With a mean-field microkinetic model on rev-vdW-DF2 (worse than guessing on published processes), we obtain for thermal-mode ALD Ir on Ir(111) (precursor: IrH(CO)₄, co-reactant: O₂) (doses: 10 Pa for 2 s then 100 Pa for 10 s, with 5 s purges) (remark: this model missed its lab check; the model has no sink for the precursor's carbon, so any that stays limits growth; unlimited, CVD-like growth from an endless supply of gas) a net Ir GPC at 100 °C of 6.3 atoms/nm², a net Ir GPC at 200 °C of 1800 atoms/nm² and a net Ir GPC at 300 °C of 120000 atoms/nm².